First-principles data

Compound  Symmetry  Case  Functional  Remark  Result
beryllium selenide  F-43m  fully relaxed (111)[1-10] shear deformation  PBEsol  -  shear stress (true) at 21% applied shear strain 7.59 GPa; shear stress (true) at 24.5% applied shear strain 8.29 GPa; shear stress (true) at 28% applied shear strain 8.83 GPa; shear stress (true) at 31.5% applied shear strain 9.23 GPa; shear stress (true) at 35% applied shear strain 9.49 GPa; shear stress (true) at 38.5% applied shear strain 9.55 GPa
Os  P63/mmc  in shear on (0001) along [1-100], other stresses relaxed  r2SCAN  -  shear stress (true) at 1.4% applied shear strain 3.86 GPa; shear stress (true) at 3.5% applied shear strain 9.51 GPa; shear stress (true) at 7% applied shear strain 17.9 GPa; shear stress (true) at 10.5% applied shear strain 23.8 GPa; shear stress (true) at 12.2% applied shear strain 24.9 GPa; shear stress (true) at 14% applied shear strain 24.0 GPa
zinc sulfide  F-43m  fully relaxed (111)[11-2] shear deformation  r2SCAN  -  shear stress (true) at 21% applied shear strain 3.78 GPa; shear stress (true) at 24.5% applied shear strain 4.12 GPa; shear stress (true) at 28% applied shear strain 4.43 GPa; shear stress (true) at 31.5% applied shear strain 4.71 GPa; shear stress (true) at 35% applied shear strain 4.98 GPa; shear stress (true) at 38.5% applied shear strain 5.25 GPa
cobalt monosilicide  P213  B20 structure, (001)[110] shear, other stresses relaxed  RPBE  -  shear stress (true) at 21% applied shear strain 19.0 GPa; shear stress (true) at 24.5% applied shear strain 19.8 GPa; shear stress (true) at 24.9% applied shear strain 19.8 GPa
Ni2Al3  P-3m1  D513 structure, in shear on (0001) along [-12-10], other stresses relaxed  PBEsol  the indices depend on the axes' setting, which may be turned 180° about c from the usual one  shear stress (true) at 18.6% applied shear strain 14.3 GPa; shear stress (true) at 19.2% applied shear strain 14.2 GPa; shear stress (true) at 20.1% applied shear strain 13.8 GPa; shear stress (true) at 21% applied shear strain 10.7 GPa
boron arsenide  F-43m  (111)[11-2] shear at a constant hydrostatic pressure of 4 GPa, other stress components relaxed, stress and strain relative to the hydrostatic state  RPBE  -  shear stress (true) at 42% applied shear strain 18.5 GPa; shear stress (true) at 45.5% applied shear strain 18.3 GPa; shear stress (true) at 49% applied shear strain 18.4 GPa; shear stress (true) at 52.5% applied shear strain 18.2 GPa; shear stress (true) at 56% applied shear strain 17.9 GPa
InP  F-43m  ordered alloy with Si on 1 of 8 In sites, neutral In7SiP8 cell of symmetry F-43m, in shear on (111) along [11-2], other stresses relaxed  RPBE  -  shear stress (true) at 1.4% applied shear strain 0.26 GPa; shear stress (true) at 3.5% applied shear strain 0.62 GPa; shear stress (true) at 7% applied shear strain 1.17 GPa; shear stress (true) at 10.5% applied shear strain 1.61 GPa; shear stress (true) at 14% applied shear strain 2.02 GPa; shear stress (true) at 17.5% applied shear strain 2.42 GPa
AlN  P63mc  ordered alloy with Y on 1 of 4 Al sites, wurtzite structure, neutral Al3YN4 cell of symmetry P3m1, Y fills whole (0001) planes, in shear on (10-10) along [-12-10], other stresses relaxed  PBEsol  the cell distorts with no load, and only one orientation of that was followed; a plane has slipped, so the cell is no longer wurtzite  shear stress (true) at 1.4% applied shear strain 1.45 GPa; shear stress (true) at 3.5% applied shear strain 3.59 GPa; shear stress (true) at 7% applied shear strain 6.88 GPa; shear stress (true) at 10.5% applied shear strain 9.64 GPa; shear stress (true) at 14% applied shear strain 11.7 GPa; shear stress (true) at 17.5% applied shear strain 12.8 GPa
ruthenium  P63/mmc  fully relaxed (10-11)[-12-10] shear deformation  r2SCAN  past the first instability in r2SCAN  shear stress (true) at 14% applied shear strain 23.3 GPa; shear stress (true) at 17.5% applied shear strain 25.9 GPa; shear stress (true) at 18.8% applied shear strain 26.2 GPa; shear stress (true) at 21% applied shear strain 25.5 GPa; shear stress (true) at 24.5% applied shear strain -1.88 GPa
Pd2Al3  P-3m1  D5₁₃ structure, (11-20)[0001] shear, all other stress components relaxed  RPBE  the indices depend on the axes' setting, which may be turned 180° about c from the usual one  shear stress (true) at 1.4% applied shear strain 0.83 GPa; shear stress (true) at 3.5% applied shear strain 2.07 GPa; shear stress (true) at 7% applied shear strain 3.99 GPa; shear stress (true) at 10.5% applied shear strain 5.70 GPa; shear stress (true) at 14% applied shear strain 6.91 GPa; shear stress (true) at 15.8% applied shear strain 7.33 GPa
tantalum trialuminide  I4/mmm  D0₂₂, shear (001)/[010], all other stress components relaxed  r2SCAN  -  shear stress (true) at 21% applied shear strain 18.1 GPa
beryllium  P63/mmc  fully relaxed (0001)[2-1-10] shear deformation  r2SCAN  -  shear stress (true) at 17.5% applied shear strain 20.1 GPa; shear stress (true) at 19.2% applied shear strain 19.4 GPa; shear stress (true) at 21% applied shear strain 18.0 GPa
titanium dioxide  I41/amd  anatase-type lattice, resolved shear along [100] on the (010) plane, with the other five stress components relaxed  PBEsol  past the first instability in r2SCAN  shear stress (true) at 38.5% applied shear strain 19.8 GPa; shear stress (true) at 42% applied shear strain 19.9 GPa; shear stress (true) at 45.5% applied shear strain 19.1 GPa
boron nitride  P63/mmc  layered hexagonal structure, (0001)[1-100] shear, other stresses relaxed  rev-vdW-DF2  -  shear stress (true) at 1.4% applied shear strain 0.08 GPa; shear stress (true) at 3.5% applied shear strain 0.18 GPa; shear stress (true) at 5.2% applied shear strain 0.26 GPa; shear stress (true) at 6.1% applied shear strain 0.28 GPa; shear stress (true) at 7% applied shear strain 0.30 GPa; shear stress (true) at 8.8% applied shear strain 0.32 GPa
germanium  Fd-3m  ordered alloy with Zn on 1 of 16 Ge sites, electrically neutral F-43m cell of Ge15Zn, shear loading along [11-2] on (111), fully relaxed apart from the imposed shear  r2SCAN  -  shear stress (true) at 21% applied shear strain 5.14 GPa; shear stress (true) at 24.5% applied shear strain 5.49 GPa; shear stress (true) at 28% applied shear strain 5.67 GPa; shear stress (true) at 31.5% applied shear strain 5.70 GPa; shear stress (true) at 35% applied shear strain 5.72 GPa; shear stress (true) at 38.5% applied shear strain 5.59 GPa
tantalum disilicide  P6222  C40 structure, (0001)[-12-10] shear, all other stress components relaxed  r2SCAN  -  shear stress (true) at 24.5% applied shear strain 7.12 GPa